DFT results

| formula | symmetry | method | result |
|---|---|---|---|
| Na2NiRhF8 | No. 65 | r2SCAN+U | average Bader volume of Na 7.8 Å³; average Bader volume of Ni 9.9 Å³; average Bader volume of Rh 10.7 Å³; average Bader volume of F 15.1 Å³ |
| Y4CP | No. 15 | r2SCAN+rVV10 | average Bader volume of Y 24.1 Å³; average Bader volume of C 21.9 Å³; average Bader volume of P 32.2 Å³ |
| ZrPdCuSi2 | No. 119 | r²SCAN | average Bader volume of Zr 14.5 Å³; average Bader volume of Pd 17.9 Å³; average Bader volume of Cu 12.2 Å³; average Bader volume of Si 15.2 Å³ |
| RbCeVO5 | C2/c | r²SCAN | average Bader volume of Rb 25.4 Å³; average Bader volume of Ce 16.4 Å³; average Bader volume of V 7.8 Å³; average Bader volume of O 17.8 Å³ |
| YF3 | No. 63 | r²SCAN | average Bader volume of Y 11.6 Å³; average Bader volume of F 12.1 Å³ |
| Sc3In2Se6 | No. 12 | r2SCAN+rVV10 | average Bader volume of Sc 10.8 Å³; average Bader volume of In 23.3 Å³; average Bader volume of Se 32.7 Å³ |
| Mg5Rh4Ga2 | No. 2 | r²SCAN | average Bader volume of Mg 6.7 Å³; average Bader volume of Rh 29.1 Å³; average Bader volume of Ga 13.6 Å³ |
| NpSi3 | Pm-3m | r²SCAN | average Bader volume of Np 17.8 Å³; average Bader volume of Si 15.6 Å³ |